Calculated properties

1. PtCuCaGe2(100) slab (I-4m2), 8.4-Å-thick slab: rev-vdW-DF2 work function 4.11 eV
2. Ti5Si(10-10) slab (R32), 5.7-Å-thick slab: r2SCAN meta-GGA work function 3.31 eV
3. In3SbTe2 (IST) (Immm), (100) face, 6.5-Å-thick slab: DFT (PBEsol) work function 4.33 eV
4. Au5Hf(010) slab (Cmmm), 6.0-Å-thick slab: DFT (PBEsol) work function 5.08 eV
5. Nb2Hf2CN2(010) slab (Imm2), 11.2-Å-thick slab: r2SCAN+SOC work function 3.23 eV
6. SrIr2As2 (I4/mmm), (100) surface, 6.1 Å film: r2SCAN meta-GGA work function 4.19 eV
7. Ta2NiSe6 (C2/m), 2D form, number of layers: 2: rVV10 work function 5.26 eV
8. ZrSeTe, v_Te (q = 0) defect in a sheet, 48 atoms/cell: r2SCAN meta-GGA work function 4.81 eV
9. Rh2Sb(100) slab (Pnma), 5.7-Å-thick slab: DFT (PBEsol) work function 4.59 eV
10. Ag8Au3(100) slab (C2/m), 8.7-Å-thick slab: AM05 work function 4.07 eV
11. NaNiO2 (sodium nickel oxide) (Pmmn), (100) face, 11.2-Å-thick slab: r2SCAN meta-GGA work function 4.19 eV
12. Ti2Rh (I4/mmm), (110) surface, 6.4 Å film: r2SCAN meta-GGA work function 4.17 eV
13. Sn3RuLa(100) slab (I4mm), 4.7-Å-thick slab: HSE06 hybrid DFT work function 3.95 eV
14. Ti4C2PSe(11-20) slab (P-6m2), 6.4-Å-thick slab: DFT (PBEsol) work function 4.20 eV
15. TaTi(101) slab (P4/mmm), 10.3-Å-thick slab: HSE06 hybrid DFT work function 3.38 eV
16. Sc2C (P-3m1), (10-10) surface, 11.4 Å film: MS-PBEl work function 2.72 eV
17. Ca3PtAl3Sn2 (P-62m), (10-10) surface, 18.8 Å film: DFT (PBEsol) work function 3.35 eV
18. In4Rh2Ir(10-11) slab (R-3m), 7.7-Å-thick slab: r2SCAN meta-GGA work function 4.11 eV
19. InNi2La(11-20) slab (R-3m), 4.4-Å-thick slab: DFT (PBEsol) work function 3.89 eV
20. Zr2AuGe2 (P4/mbm), (100) surface, 13.6 Å film: HSE06 hybrid DFT work function 3.56 eV
21. Pt7ZrGe2(100) slab (I4/mmm), 4.0-Å-thick slab: HSE06 hybrid DFT work function 4.79 eV
22. Ga4CuPt2Ba(10-10) slab (R-3m), 4.9-Å-thick slab: rev-vdW-DF2 work function 4.04 eV
23. Bi3Sb2Te2(100) slab (C2/m), 14.4-Å-thick slab: DFT (PBEsol) work function 4.13 eV
24. RhCaGeSi2(100) slab (I4mm), 6.2-Å-thick slab: DFT (PBEsol) work function 4.03 eV